compound & symmetry & case & functional & remark & principal ¹⁷O hyperfine value (smallest in size) [MHz] & principal ¹⁷O hyperfine value (middle in size) [MHz] & principal ¹⁷O hyperfine value (largest in size) [MHz] & core-polarization part of the isotropic ¹⁷O hyperfine coupling [MHz] \\
\hline
hexagonal La2O3 & P-3m1 & Hf on La's site next to Zr on La's site, charge +1, spin 1/2, about Cs symmetry, nucleus: O with 1 Zr at 2.05 Å and 3 La at 2.44 to 2.80 Å, part of the defect, 2.05 Å from the atom with the most spin & HSE06 & this charge is never the stable one & -9.32 & -9.34 & -13.6 & 0.67 \\
ordered Hf$_{0.5}$Zr$_{0.5}$O$_2$ & Pc & complex of Si substituting for Hf and Al substituting for Zr, polar orthorhombic phase, Hf and Zr in alternate (001) planes, charge 0, spin 1/2, about C1 symmetry, nucleus: O with 2 Hf at 2.00 to 2.21 Å and 1 Zr at 2.14 Å, 2.87 Å from the atom with the most spin & HSE06 & a lower, rearranged state exists & -0.64 & -0.72 & -13.0 & 3.25 \\
sapphire (Al$_2$O$_3$) & - & complex of an Al vacancy and C substituting for Al, charge +1, spin 3/2, about C1 symmetry, nucleus: O with 3 Al at 1.87 to 1.94 Å, 9.38 Å from the atom with the most spin, mean of 2 alike & HSE06 & a state with opposed spins is lower; the ground state is unsure & 24.0 & 24.1 & -97.0 & 33.8 \\
ferroelectric orthorhombic HfO$_2$ & - & complex of a H interstitial defect and Si substituting for Hf, charge 0, spin 1/2, about C1 symmetry, nucleus: O with 1 Si at 1.64 Å and 2 Hf at 2.12 to 2.23 Å, 1.64 Å from the atom with the most spin & HSE06 & this charge is never the stable one; the electron may be partly the host's own & -19.8 & -20.3 & -37.0 & 3.83 \\
B4 ZnO & - & complex of S substituting for O and N substituting for O, charge 0, spin 1/2, about Cs symmetry, nucleus: O with 4 Zn at 1.96 to 1.98 Å, 6.26 Å from the atom with the most spin, mean of 2 alike & HSE06 & - & -0.98 & -1.01 & -4.48 & 0.94 \\
monoclinic ZrO$_2$ & - & complex of N substituting for O and C substituting for O, charge 0, spin 1/2, on the O site with 4 Zr at a mean 2.21 Å and the O site with 3 Zr at a mean 2.09 Å, about C1 symmetry, nucleus: O with 4 Zr at 2.12 to 2.28 Å, 3.4 Å from the atom with the most spin & HSE06 & this charge is never the stable one & -5.98 & -6.07 & -12.7 & 1.40 \\
bixbyite In2O3 & Ia-3 & Ir on In's site, charge +3, spin 3/2, on the In site with 6 O at a mean 2.18 Å, about S6 symmetry, nucleus: O with 1 Ir at 1.93 Å and 3 In at 2.27 to 2.38 Å, 1.93 Å from the atom with the most spin, mean of 6 alike & HSE06 & - & 5.69 & -6.29 & -12.2 & 7.09 \\
α-quartz SiO2 & P3221 & Hf on Si's site next to interstitial Cu, charge 0, spin 1/2, about C1 symmetry, nucleus: O with 1 Si at 1.59 Å and 1 Hf at 1.98 Å, 2.64 Å from the atom with the most spin & HSE06 & this charge is never the stable one & -25.4 & -26.1 & -66.2 & 10.6 \\
monoclinic Ga$_2$O$_3$ & - & complex of S substituting for O and Be substituting for Ga, charge 0, spin 1/2, on the Ga site with 4 O at a mean 1.84 Å and the O site with 3 Ga at a mean 1.91 Å, about Cs symmetry, nucleus: O with 4 Ga at 1.87 to 2.09 Å, 2.99 Å from the atom with the most spin, mean of 2 alike & HSE06 & this charge is never the stable one & 0.13 & -0.23 & -9.00 & 2.12 \\
hafnon (HfSiO$_4$) & - & Co substituting for Hf, charge -3, spin 1, about C2v symmetry, nucleus: O with 1 Si at 1.59 Å, 1 Hf at 2.11 Å and 1 Co at 2.27 Å, 2.27 Å from the atom with the most spin, mean of 2 alike & HSE06 & - & -9.74 & -9.87 & -13.6 & 0.23 \\